Relaxed structures from a DFT study of the reaction Ge-Ge + H2S → Ge-SH + H-Ge of one molecule with one Ge-Ge bond in amorphous GeSe

They can include metastable forms, forms that only their symmetry keeps from distorting, and reference structures, such as a clean host or a free molecule. Many lattices were held, and may come from another functional. Learned potentials proposed many of the starting structures, and made any amorphous part.

A cell of the film with the gas or its products, at a minimum along the reaction's path (52 Ge, 2 H, 1 S and 52 Se atoms), relaxed in r2SCAN+rVV10:
107
Lattice="14.1155 0.3093 -0.1191 0.3107 13.9028 0.3472 -0.1155 0.3459 13.9422" pbc="T T T"
Se 10.905 13.841 0.335
Ge 12.939 8.254 0.43
Ge 9.572 7.131 0.667
Ge 10.925 2.162 0.835
Se 0.508 10.811 0.794
Se 4.147 5.206 0.906
Se 6.685 0.705 1.044
Se 11.715 6.225 1.049
Se 0.908 7.133 1.38
Ge 5.43 11.487 1.394
Ge 13.289 2.172 1.618
Se 9.441 9.226 1.815
Ge 7.268 3.588 1.874
Se 7.673 6.094 1.89
Ge 3.905 9.602 2.035
Ge 1.874 13.296 2.249
Se 0.224 3.9 2.261
Ge 11.742 9.477 2.269
Se 2.944 1.511 2.428
Ge 1.486 9.251 2.35
Ge 9.751 12.652 2.352
Ge 9.446 2.567 2.657
Ge 6.851 12.786 3.093
Se 4.82 7.714 3.204
Se 11.869 11.659 3.179
Se 13.545 0.703 3.493
Ge 5.54 3.047 3.597
Se 9.665 0.528 3.828
Ge 4.817 0.599 3.75
Se 10.563 4.286 3.82
Se 3.312 11.791 3.878
Se 12.48 8.104 4.233
Se 3.804 4.511 4.372
Ge 2.373 2.581 4.599
Se 7.433 10.004 4.607
Ge 0.506 8.996 4.659
Ge 13.971 2.613 5.028
Se 7.256 3.526 5.191
Ge 5.575 8.598 5.267
Ge 11.387 2.957 5.689
Se 9.088 7.084 5.743
Se 14.166 11.293 5.733
Se 1.972 7.536 5.798
Ge 10.755 9.323 5.799
Ge 7.691 0.993 5.999
Se 3.863 1.146 6.039
Ge 2.338 11.643 6.021
Ge 6.74 6.848 6.624
Ge 4.003 9.94 6.718
Se 12.159 5.114 6.784
Ge 7.642 10.785 6.834
Se 0.11 0.455 6.917
Ge 5.97 4.475 7.068
Se 9.378 12.441 7.109
Se 5.535 11.757 7.304
Se 9.551 2.208 7.384
Ge 10.062 5.948 7.645
Se 2.365 4.779 7.657
Ge 2.747 13.479 7.735
Ge 0.759 6.689 7.912
Se 12.071 9.034 7.883
Ge 8.349 4.193 8.057
Se 6.415 0.647 8.308
Ge 8.287 9.254 8.691
Se 6.429 7.742 8.871
Ge 13.896 1.768 9.003
Ge 10.361 7.907 9.11
Ge 3.255 9.579 9.107
Ge 12.312 3.824 9.304
Ge 8.387 12.965 9.266
Se 1.123 10.826 9.424
Ge 5.432 2.773 9.799
Ge 1.957 4.072 9.854
Ge 11.834 12.29 9.916
Se 1.992 1.74 10.066
Se 2.308 7.608 10.147
Se 7.624 4.16 10.408
Se 13.984 5.311 10.419
Se 8.217 10.885 10.452
Se 4.542 10.988 10.595
Se 10.007 14.044 10.607
Se 13.685 13.782 10.763
H 11.013 1.984 11.062
Ge 2.418 12.4 11.095
Se 3.881 4.626 11.244
Ge 10.998 6.949 11.338
Ge 0.691 9.138 11.25
Se 5.478 0.886 11.41
S 12.167 2.492 11.554
Ge 12.437 8.994 11.874
H 11.525 3.621 11.995
Ge 5.612 9.35 12.245
Se 11.852 11.277 12.18
Ge 8.363 2.825 12.326
Se 8.876 7.76 12.331
Ge 1.873 10.619 12.867
Ge 8.536 14.117 12.878
Se 9.976 4.276 13.371
Ge 3.169 3.78 13.486
Se 6.46 3.879 13.478
Ge 4.538 1.47 13.557
Se 3.521 8.981 13.629
Ge 0.621 3.98 13.714
Ge 6.047 6.428 13.671
Se 6.8 10.942 13.744
Se 0.368 1.456 13.837
Se 3.638 13.198 14.173

A cell of the film with the gas or its products, at a minimum along the reaction's path (52 Ge, 2 H, 1 S and 52 Se atoms), relaxed in r2SCAN+rVV10:
107
Lattice="14.1155 0.3093 -0.1191 0.3107 13.9028 0.3472 -0.1155 0.3459 13.9422" pbc="T T T"
Ge 12.952 8.286 0.423
Se 10.992 13.878 0.357
Ge 9.596 7.143 0.664
Se 0.521 10.822 0.778
Ge 10.945 2.191 0.903
Se 4.2 5.2 0.897
Se 6.712 0.712 1.047
Se 11.742 6.26 1.076
Se 0.923 7.155 1.359
Ge 5.445 11.499 1.374
Ge 13.302 2.258 1.673
Se 9.456 9.26 1.774
Ge 7.28 3.608 1.878
Se 7.694 6.115 1.887
Ge 3.922 9.601 2.003
Ge 1.5 9.266 2.344
Ge 11.752 9.5 2.263
Ge 9.791 12.686 2.335
Ge 1.878 13.282 2.262
Se 2.96 1.513 2.399
Se 0.256 3.954 2.367
Ge 9.437 2.582 2.693
Ge 6.875 12.785 3.078
Se 4.796 7.709 3.203
Se 11.887 11.672 3.188
Se 13.592 0.725 3.496
Ge 5.557 3.048 3.598
Ge 4.838 0.599 3.722
Se 9.699 0.531 3.838
Se 10.573 4.306 3.825
Se 3.291 11.828 3.852
Se 12.476 8.113 4.22
Se 3.827 4.51 4.372
Ge 2.393 2.578 4.574
Se 7.429 9.986 4.598
Ge 0.499 9 4.655
Ge 14.012 2.618 5.07
Se 7.27 3.502 5.2
Ge 5.576 8.579 5.264
Ge 11.427 2.991 5.688
Se 9.098 7.094 5.738
Se 14.17 11.303 5.727
Se 1.937 7.527 5.825
Ge 10.751 9.342 5.786
Ge 7.725 0.971 6.003
Se 3.885 1.139 6.015
Ge 2.342 11.642 6.011
Ge 6.753 6.835 6.622
Se 12.201 5.162 6.74
Ge 4.008 9.931 6.707
Ge 7.649 10.762 6.828
Se 0.135 0.441 6.959
Ge 6.011 4.461 7.089
Se 9.396 12.409 7.104
Se 5.541 11.746 7.285
Se 9.592 2.209 7.364
Ge 10.112 5.958 7.621
Se 2.366 4.786 7.666
Ge 2.785 13.468 7.721
Ge 0.734 6.673 7.928
Se 12.069 9.076 7.873
Ge 8.409 4.198 8.049
Se 6.448 0.609 8.305
Ge 8.294 9.233 8.691
Se 6.434 7.724 8.869
Ge 14.014 1.734 9.069
Ge 10.384 7.906 9.098
Ge 3.262 9.569 9.094
Ge 12.405 3.759 9.338
Ge 8.434 12.93 9.273
Se 1.134 10.82 9.402
Ge 5.546 2.747 9.792
Ge 2.041 4.047 9.867
Ge 11.894 12.339 9.937
Se 2.147 1.707 10.024
Se 2.303 7.608 10.142
Se 7.721 4.16 10.412
Se 14.071 5.191 10.548
Se 8.232 10.855 10.455
Se 4.56 10.96 10.572
Se 10.033 14.091 10.558
Se 13.787 13.765 10.846
Ge 2.421 12.404 11.065
Se 3.959 4.642 11.227
Ge 0.701 9.154 11.243
S 11.819 2.338 11.342
Ge 11.047 6.951 11.321
Se 5.57 0.878 11.424
H 11.388 3.494 11.945
Ge 12.444 9.019 11.866
H 12.875 2.181 12.24
Ge 5.629 9.339 12.231
Se 11.8 11.286 12.178
Ge 8.474 2.844 12.341
Se 8.913 7.731 12.32
Ge 1.893 10.632 12.855
Ge 8.633 14.139 12.85
Se 10.065 4.312 13.417
Ge 4.58 1.483 13.546
Ge 3.202 3.808 13.452
Se 6.535 3.877 13.47
Se 3.531 8.979 13.615
Ge 6.091 6.422 13.652
Se 6.808 10.947 13.72
Se 0.32 1.658 13.787
Ge 0.664 4.175 13.785
Se 3.657 13.217 14.157

A cell of the film after the reaction (52 Ge, 2 H, 1 S and 52 Se atoms), relaxed in r2SCAN+rVV10:
107
Lattice="14.1155 0.3093 -0.1191 0.3107 13.9028 0.3472 -0.1155 0.3459 13.9422" pbc="T T T"
Se 10.921 13.758 0.335
Ge 12.959 8.19 0.469
Ge 9.566 7.075 0.676
Ge 10.942 2.091 0.816
Se 0.506 10.784 0.808
Se 4.149 5.107 0.915
Se 11.719 6.162 1.033
Se 6.684 0.68 1.066
Se 0.919 7.102 1.479
Ge 5.414 11.501 1.453
Ge 13.27 2.067 1.675
Ge 7.208 3.499 1.855
Se 7.652 6.031 1.852
Se 9.44 9.148 1.875
Se 0.242 3.814 2.107
Ge 3.913 9.59 2.064
Ge 11.742 9.44 2.279
Ge 1.852 13.265 2.303
Ge 1.491 9.251 2.382
Ge 9.752 12.619 2.36
Se 2.892 1.493 2.46
Ge 9.416 2.554 2.592
Ge 6.835 12.8 3.149
Se 4.87 7.716 3.212
Se 11.872 11.621 3.194
Se 13.557 0.654 3.594
Ge 5.492 2.982 3.617
Se 10.547 4.281 3.749
Ge 4.723 0.517 3.801
Se 9.666 0.543 3.818
Se 3.33 11.799 4.002
Se 12.5 8.099 4.266
Se 3.776 4.488 4.383
Ge 2.332 2.568 4.633
Se 7.451 10.02 4.629
Ge 0.525 9.011 4.687
Ge 13.966 2.519 5.189
Se 7.232 3.535 5.168
Ge 5.574 8.633 5.28
Ge 11.33 2.866 5.564
Se 9.073 7.102 5.74
Se 2.031 7.522 5.75
Ge 10.787 9.331 5.821
Se 14.15 11.274 5.795
Ge 7.693 1.009 5.972
Se 3.795 1.124 6.079
Ge 2.306 11.683 6.131
Ge 6.719 6.862 6.627
Se 12.108 5.126 6.705
Ge 4.013 9.978 6.75
Ge 7.643 10.804 6.852
Ge 5.94 4.477 7.049
Se 9.375 12.459 7.133
Se 0.015 0.542 7.16
Se 5.549 11.785 7.33
Se 9.539 2.213 7.368
Se 2.285 4.696 7.698
Ge 9.996 5.975 7.657
Ge 0.85 6.762 7.889
Se 12.108 8.981 7.898
Ge 2.621 13.547 7.863
Ge 8.317 4.18 8.038
Se 6.405 0.651 8.298
Ge 8.297 9.27 8.701
Ge 12.644 4.062 8.862
Se 6.457 7.734 8.889
Ge 10.37 7.917 9.138
Ge 3.316 9.59 9.146
Ge 8.397 12.984 9.296
Se 1.193 10.841 9.441
H 11.222 4.253 9.46
Ge 13.544 1.787 9.654
Ge 5.463 2.684 9.773
Ge 1.868 4.141 9.939
Ge 11.675 12.13 10.009
Se 2.36 7.63 10.195
Se 13.876 5.555 10.33
Se 1.709 1.857 10.446
Se 7.638 4.1 10.392
Se 8.215 10.892 10.471
Se 4.592 11.001 10.649
Se 10.039 14.095 10.583
Se 13.601 13.456 10.889
Ge 2.478 12.39 11.135
Se 3.807 4.641 11.283
Ge 0.703 9.154 11.264
Se 5.455 0.823 11.404
S 12.125 2.333 11.387
H 12.246 3.673 11.413
Ge 10.974 6.915 11.365
Ge 12.442 8.941 11.922
Ge 8.486 2.773 12.275
Se 8.869 7.765 12.35
Ge 5.643 9.358 12.31
Se 11.714 11.166 12.295
Ge 8.607 14.08 12.829
Ge 1.899 10.609 12.899
Se 10.209 4.14 13.204
Se 6.544 3.819 13.429
Ge 3.139 3.7 13.491
Ge 4.567 1.457 13.553
Ge 0.568 3.706 13.588
Ge 6.027 6.346 13.638
Se 3.534 8.961 13.676
Se 6.805 10.942 13.828
Se 0.276 1.215 13.894
Se 3.628 13.208 14.223

A cell of the film with the gas or its products, at a minimum along the reaction's path (52 Ge, 2 H, 1 S and 52 Se atoms), relaxed in r2SCAN+rVV10:
107
Lattice="14.0335 0.3894 -0.0384 0.3853 14.0946 -0.0545 -0.0326 -0.0548 14.224" pbc="T T T"
Ge 6.877 4.536 0.03
Ge 6.086 0.727 0.07
Se 0.378 7.662 0.079
Ge 8.643 1.053 0.186
Se 12.106 5.207 0.367
Ge 0.366 5.342 0.427
Ge 4.133 7.988 0.997
Ge 2.922 2.205 1.116
Se 8.798 5.798 1.146
Se 8.329 11.874 1.068
Ge 4.308 11.835 1.289
Se 6.566 8.253 1.418
Ge 10.453 11.071 1.838
Ge 6.453 10.632 2.034
Se 4.743 0.799 2.196
Se 12.941 1.654 2.154
Se 0.294 10.486 2.269
Se 8.17 1.971 2.5
Se 1.261 4.681 2.516
Ge 0.551 8.153 2.458
Ge 9.362 4.004 2.558
Se 4.836 4.623 2.578
Ge 1.262 1.3 2.909
Se 10.468 8.94 2.9
Ge 2.908 7.836 3.081
Ge 11.731 3.442 3.221
Se 11.288 12.807 3.197
Se 2.174 13.126 3.406
Ge 7.739 7.84 3.699
Ge 13.292 5.299 3.837
Se 3.611 10.01 3.75
Ge 5.599 2.62 3.868
Ge 12.975 11.36 4.181
Ge 3.809 5.921 4.333
Se 7.281 10.379 4.342
Ge 13.305 7.73 4.406
Se 8.578 4.879 4.647
Ge 11.539 9.402 5.117
Ge 1.381 2.006 5.238
Se 11.35 2.134 5.169
Se 5.719 7.12 5.33
Ge 0.807 12.426 5.26
Se 7.099 14.071 5.423
Ge 5.176 9.553 5.522
Se 3.593 2.473 5.864
Se 0.191 4.025 5.934
Ge 9.416 3.169 6.049
Se 1.024 7.517 6.054
Ge 2.309 5.416 6.406
Ge 9.707 11.344 6.528
Se 2.083 10.862 6.566
Se 0.27 0.323 6.696
Ge 8.058 1.253 6.915
Ge 5.882 12.571 6.941
Se 10.425 13.898 7.005
Se 8.873 7.866 7.083
Ge 3.533 14.065 7.44
Se 6.391 4.853 7.795
Se 10.272 4.287 7.984
Ge 4.539 8.822 7.973
Ge 8.498 5.813 8.241
Se 13.234 10.939 8.244
Se 7.787 11.41 8.206
Ge 7.112 9.067 8.329
Ge 2.544 12.02 8.623
Ge 10.944 11.122 8.748
Ge 3.495 6.025 8.888
Se 5.659 13.925 9.086
Ge 7.032 1.469 9.202
Se 13.986 4.273 9.238
S 2.016 1.315 9.301
Ge 10.667 13.507 9.387
H 1.15 0.283 9.461
Se 4.113 10.518 9.689
Se 3.743 3.778 9.908
Ge 0.362 11.891 9.932
Ge 6.121 3.738 9.958
Se 1.473 6.978 10.248
Ge 12.867 14.246 10.183
H 2.798 0.786 10.326
Ge 8.294 8.746 10.518
Ge 13.247 2.487 10.62
Se 8.79 6.289 10.622
Se 5.337 7.213 10.596
Se 10.587 9.59 10.579
Se 8.643 0.587 10.728
Ge 14.092 5.68 11.15
Se 11.219 3.504 11.488
Ge 6.652 5.491 11.755
Ge 3.311 7.994 11.947
Se 0.546 10.797 12.024
Ge 3.942 14.128 12.118
Ge 11.692 5.917 12.19
Se 12.04 14.093 12.446
Ge 9.464 11.248 12.486
Se 7.772 9.392 12.682
Se 4.816 2.094 12.784
Se 1.524 4.052 12.899
Ge 0.104 2 12.995
Se 8.38 3.001 13.045
Se 5.556 12.651 13.336
Se 3.891 6.208 13.651
Ge 13.384 12.409 13.792
Se 1.619 0.282 13.894
Ge 11.743 2.51 13.878
Se 11.48 10.526 13.967
Se 3.547 9.919 14.067

A cell of the film after the reaction (52 Ge, 2 H, 1 S and 52 Se atoms), relaxed in r2SCAN+rVV10:
107
Lattice="14.0335 0.3894 -0.0384 0.3853 14.0946 -0.0545 -0.0326 -0.0548 14.224" pbc="T T T"
Ge 8.554 1.029 0.134
Se 0.373 7.654 0.076
Se 12.074 5.197 0.304
Ge 0.329 5.325 0.408
Ge 4.118 7.988 1.035
Ge 2.917 2.166 1.091
Se 8.734 5.808 1.095
Se 8.304 11.891 1.141
Ge 4.293 11.886 1.251
Se 6.542 8.287 1.46
Ge 10.421 11.083 1.914
Se 4.795 0.817 2.142
Se 12.982 1.682 2.097
Ge 6.387 10.654 2.097
Se 0.32 10.515 2.283
Ge 0.554 8.17 2.442
Se 8.132 1.987 2.47
Ge 9.354 4.038 2.51
Se 4.847 4.633 2.528
Se 1.224 4.685 2.509
Ge 1.263 1.324 2.964
Se 10.444 8.943 2.95
Ge 11.727 3.443 3.142
Ge 2.893 7.805 3.119
Se 11.292 12.811 3.259
Se 2.219 13.178 3.563
Ge 5.802 2.645 3.684
Ge 7.717 7.872 3.734
Ge 13.239 5.335 3.795
Se 3.576 9.981 3.811
Ge 12.991 11.347 4.199
Ge 3.804 5.87 4.351
Ge 13.282 7.762 4.373
Se 7.254 10.394 4.389
Se 8.554 4.892 4.602
Se 11.306 2.137 5.087
Ge 11.542 9.412 5.153
Ge 1.185 2.036 5.322
Se 5.706 7.1 5.342
Ge 0.768 12.458 5.34
Se 7.01 14.105 5.45
Ge 5.161 9.529 5.553
Se 14.09 4.498 5.904
Ge 9.406 3.191 6.015
Se 1.018 7.57 6.013
Se 3.345 2.462 6.209
Ge 2.225 5.46 6.455
Se 2.241 10.991 6.603
Ge 9.595 11.362 6.566
Se 0.105 0.345 6.778
Ge 8.034 1.278 6.882
Se 10.383 13.886 6.937
Ge 5.771 12.636 7.016
Se 8.857 7.942 7.071
Ge 2.924 0.367 7.529
Se 6.402 4.898 7.796
Se 10.281 4.336 7.931
Ge 4.591 8.726 7.986
Ge 8.512 5.868 8.212
Se 13.176 10.792 8.258
Se 7.703 11.498 8.279
Ge 7.116 9.123 8.376
Ge 10.895 11.131 8.744
Ge 3.495 6.095 8.892
Ge 2.347 11.609 8.884
H 3.051 12.98 8.895
Se 5.567 14.156 9.027
Ge 7.087 1.502 9.196
Se 0.14 3.879 9.223
Ge 10.731 13.541 9.317
S 1.96 1.035 9.768
H 2.603 2.251 9.808
Se 4.127 10.348 9.804
Ge 6.207 3.772 9.956
Se 3.825 3.936 10.048
Ge 14.211 12.122 9.982
Ge 12.934 14.257 10.131
Se 1.513 7.015 10.269
Ge 13.827 2.283 10.473
Ge 8.319 8.791 10.549
Se 8.84 6.339 10.591
Se 5.372 7.241 10.639
Se 10.557 9.705 10.643
Se 8.688 0.557 10.692
Ge 14.132 5.656 11.118
Se 11.459 3.48 11.334
Ge 6.721 5.517 11.736
Ge 3.337 7.984 12.004
Ge 3.851 13.885 12.007
Ge 11.708 5.847 12.092
Se 0.427 10.696 12.117
Se 12.007 14.075 12.353
Se 4.727 1.92 12.609
Se 7.752 9.309 12.736
Ge 9.296 11.301 12.666
Se 1.532 4.04 12.916
Ge 0.125 1.942 12.997
Se 8.453 2.989 13.006
Se 5.639 12.521 13.396
Ge 11.664 2.51 13.649
Se 3.921 6.198 13.697
Ge 13.295 12.433 13.825
Se 1.651 0.213 13.947
Se 11.401 10.565 14.018
Se 3.481 9.916 14.113
Ge 5.993 0.616 14.181
Ge 6.846 4.429 14.186

A cell of the film after the gas was taken out (52 Ge and 52 Se atoms), relaxed in r2SCAN+rVV10:
104
Lattice="14.0335 0.3894 -0.0384 0.3853 14.0946 -0.0545 -0.0326 -0.0548 14.224" pbc="T T T"
Ge 6.032 0.744 -0.001
Ge 6.926 4.492 -0.022
Ge 8.583 1.043 0.146
Se 12.094 5.215 0.116
Se 0.383 7.676 0.054
Ge 0.349 5.345 0.345
Ge 4.127 8.003 1.012
Se 8.769 5.842 1.119
Se 8.273 11.906 1.124
Ge 2.966 2.214 1.177
Ge 4.248 11.893 1.181
Se 6.541 8.304 1.473
Ge 10.393 11.081 1.881
Se 12.944 1.711 2.117
Ge 6.367 10.682 2.075
Se 4.82 0.804 2.197
Se 0.333 10.508 2.29
Ge 0.559 8.165 2.432
Se 8.139 2.017 2.48
Ge 9.354 4.067 2.531
Se 4.838 4.637 2.538
Se 1.189 4.69 2.468
Ge 1.253 1.361 2.99
Se 10.38 8.962 2.963
Ge 2.899 7.821 3.095
Ge 11.711 3.472 3.176
Se 11.29 12.819 3.202
Se 2.169 13.197 3.513
Ge 5.813 2.664 3.724
Ge 13.238 5.353 3.801
Ge 7.666 7.892 3.785
Se 3.539 10 3.821
Ge 12.978 11.37 4.184
Ge 3.782 5.887 4.345
Ge 13.275 7.783 4.367
Se 7.184 10.41 4.407
Se 8.556 4.907 4.63
Se 11.326 2.162 5.118
Ge 11.525 9.436 5.14
Ge 0.756 12.48 5.328
Ge 1.173 2.015 5.356
Se 5.645 7.114 5.404
Se 7.137 14.15 5.424
Ge 5.099 9.541 5.585
Se 14.103 4.511 5.904
Se 1.02 7.607 6.005
Ge 9.44 3.228 6.055
Se 3.329 2.344 6.249
Ge 2.208 5.495 6.439
Ge 9.641 11.364 6.562
Se 2.165 11.112 6.707
Se 0.123 0.344 6.796
Ge 8.116 1.292 6.934
Ge 5.896 12.636 6.932
Se 10.457 13.901 7.004
Se 8.807 7.952 7.103
Ge 3.589 14.076 7.104
Se 6.481 4.829 7.806
Se 10.365 4.422 7.918
Ge 4.449 9.008 8.091
Se 13.227 10.85 8.248
Ge 8.54 5.875 8.254
Se 7.776 11.49 8.289
Ge 7.055 9.151 8.388
Ge 10.935 11.091 8.75
Ge 2.465 12.347 8.8
Ge 3.623 5.907 8.857
Se 5.554 14.145 8.958
Ge 7.088 1.477 9.205
Se 0.511 3.301 9.263
Ge 10.694 13.477 9.378
Se 4.164 10.81 9.703
Se 3.818 3.605 9.787
Ge 6.178 3.711 9.967
Ge 0.315 11.759 9.993
Se 1.544 6.792 10.158
Ge 12.885 14.08 10.268
Se 8.801 6.318 10.645
Se 5.342 7.183 10.59
Ge 8.271 8.779 10.555
Se 10.559 9.619 10.625
Se 8.599 0.434 10.726
Ge 13.506 2.173 10.678
Ge 0.274 4.962 10.995
Se 11.408 3.3 11.274
Ge 6.673 5.47 11.743
Ge 11.878 5.718 11.829
Ge 3.299 7.932 11.922
Ge 3.433 0.129 12.043
Se 0.517 10.662 12.075
Ge 9.433 11.256 12.544
Se 11.995 13.985 12.498
Se 7.731 9.404 12.718
Se 4.774 2.146 12.761
Se 1.607 3.975 12.931
Se 8.507 3.007 13.016
Ge 0.173 1.916 13.094
Se 5.486 12.706 13.246
Se 3.916 6.213 13.663
Ge 11.747 2.506 13.787
Ge 13.354 12.307 13.829
Se 1.698 0.246 14.004
Se 3.534 9.904 14.039
Se 11.422 10.471 14.027
